Calculated properties

crystal	symmetry	case	method	result
Ba2YCu3O8	P4/mmm	biaxially strained by -3% in the (001) plane, cell otherwise fixed	r2SCAN meta-GGA	avg. NN distance rNN 2.050 angstrom; minimum first-shell distance around O 1.882 angstrom; d_max from O to its first coordination shell 2.011 angstrom
In3AlP4	Pm	on the lattice of In3AlAs4	r2SCAN meta-GGA	avg. NN distance rNN 2.544 angstrom; average of the 4 shortest interatomic distances from the P site 2.598 angstrom
HfSn3Se8	-	atomically thin sheet, biaxial in-plane strain ε = +1%	DFT (PBEsol)	avg. NN distance rNN 2.697 angstrom; thickness between the outermost atoms 3.189 angstrom; minimum first-shell distance around Sn 2.704 angstrom; d_max from Sn to its first coordination shell 2.767 angstrom
WGeSi	Cmcm	biaxially strained by +2% in the (010) plane, cell otherwise fixed	r2SCAN meta-GGA	avg. NN distance rNN 2.625 angstrom; minimum first-shell distance around W 2.657 angstrom; d_max from W to its first coordination shell 2.721 angstrom
CoNi2Sn6	I4/mmm	biaxially strained by -2.4% in the (001) plane, cell otherwise fixed	DFT (PBEsol)	avg. NN distance rNN 2.618 angstrom; minimum first-shell distance around Sn 2.614 angstrom; d_max from Sn to its first coordination shell 3.106 angstrom
CuC2N2S2	P-1	biaxially strained by +2% in the (010) plane, cell otherwise fixed	PBE+D3(BJ)	avg. NN distance rNN 1.408 angstrom; minimum first-shell distance around C 1.183 angstrom; d_max from C to its first coordination shell 1.183 angstrom
In3GaAl2N6	P3m1	biaxially strained by +1.5% in the (10-10) plane, cell otherwise fixed	r2SCAN meta-GGA	avg. NN distance rNN 2.008 angstrom; minimum first-shell distance around Al 1.896 angstrom; d_max from Al to its first coordination shell 2.023 angstrom
rubidium graphite	P6/mmm	biaxially strained by +3% in the (0001) plane, cell otherwise fixed	DFT (PBE)	avg. NN distance rNN 1.676 angstrom; minimum first-shell distance around Rb 3.270 angstrom; d_max from Rb to its first coordination shell 3.270 angstrom
Hf2Ti3SiCN3	Imm2	on the lattice of Hf2Zr3SiCN3	DFT (PBEsol)	avg. NN distance rNN 2.169 angstrom; average of the 6 shortest interatomic distances from the Ti site 2.379 angstrom
cubic LaAlO3	Pm-3m	+1.5% biaxial strain in the (001) plane, other dimensions held	DFT (PBEsol)	avg. NN distance rNN 2.060 angstrom; minimum first-shell distance around O 1.888 angstrom; d_max from O to its first coordination shell 1.916 angstrom
BeGeP2	I-42d	+3% uniaxial strain along [001], other dimensions held	DFT (PBEsol)	avg. NN distance rNN 2.228 angstrom; minimum first-shell distance around Ge 2.353 angstrom; d_max from Ge to its first coordination shell 2.353 angstrom
VMoN2	P63/mmc	with the lattice vectors of MnMoN2	DFT-LDA	avg. NN distance rNN 2.058 angstrom; average of the 6 shortest interatomic distances from the V site 2.044 angstrom
WMo3S3Se5	P3m1	applied [0001]–[1-100] shear of +1.5%	PBE+D3(BJ)	avg. NN distance rNN 2.476 angstrom; minimum first-shell distance around Mo 2.408 angstrom; d_max from Mo to its first coordination shell 2.525 angstrom
bismuth tellurium iodide	-	atomically thin sheet, biaxial in-plane strain ε = -1%	DFT (PBEsol)	avg. NN distance rNN 3.088 angstrom; thickness between the outermost atoms 3.805 angstrom; minimum first-shell distance around Te 3.018 angstrom; d_max from Te to its first coordination shell 3.018 angstrom
WMoSe4	-	sheet, +2% biaxial strain in its plane	DFT (PBE)	avg. NN distance rNN 2.556 angstrom; thickness between the outermost atoms 3.303 angstrom; minimum first-shell distance around Mo 2.557 angstrom; d_max from Mo to its first coordination shell 2.563 angstrom
hexagonal boron nitride	-	[11-20] axis strained by -3%, remaining dimensions unchanged	rev-vdW-DF2	avg. NN distance rNN 1.422 angstrom; minimum first-shell distance around B 1.422 angstrom; d_max from B to its first coordination shell 1.439 angstrom
NiAl2	P-3m1	biaxially strained by +1.5% in the (0001) plane, cell otherwise fixed	r2SCAN meta-GGA	avg. NN distance rNN 2.467 angstrom; minimum first-shell distance around Al 2.467 angstrom; d_max from Al to its first coordination shell 2.467 angstrom
ordered Zr0.5Ti0.5Si2	F222	biaxially strained by +2.4% in the (001) plane, cell otherwise fixed	DFT (PBE)	avg. NN distance rNN 2.628 angstrom; minimum first-shell distance around Si 2.608 angstrom; d_max from Si to its first coordination shell 3.370 angstrom
SnPtS4	P2/m	biaxially strained by +1% in the (100) plane, cell otherwise fixed	PBE+D3(BJ)	avg. NN distance rNN 2.438 angstrom; minimum first-shell distance around Pt 2.411 angstrom; d_max from Pt to its first coordination shell 2.414 angstrom
Ba2GeTe3	P-3m1	on the lattice of Pb2GeTe3	DFT (PBEsol)	avg. NN distance rNN 3.115 angstrom; average of the 6 shortest interatomic distances from the Ba site 3.251 angstrom
Al3As2Sb	P3m1	with the lattice vectors of Ga3As2Sb	r2SCAN meta-GGA	avg. NN distance rNN 2.491 angstrom; average of the 4 shortest interatomic distances from the Al site 2.527 angstrom
TaMoTe4	-	atomically thin sheet, biaxial in-plane strain ε = +3%	DFT (PBE)	avg. NN distance rNN 2.782 angstrom; thickness between the outermost atoms 3.622 angstrom; minimum first-shell distance around Te 2.775 angstrom; d_max from Te to its first coordination shell 2.823 angstrom
AlCo	Pm-3m	with the lattice vectors of TiCo	DFT (PBEsol)	avg. NN distance rNN 2.543 angstrom; average of the 8 shortest interatomic distances from the Al site 2.543 angstrom
cubic SrTiO3	Pm-3m	+1.5% biaxial strain in the (001) plane, other dimensions held	DFT (PBEsol)	avg. NN distance rNN 2.125 angstrom; minimum first-shell distance around Ti 1.948 angstrom; d_max from Ti to its first coordination shell 1.977 angstrom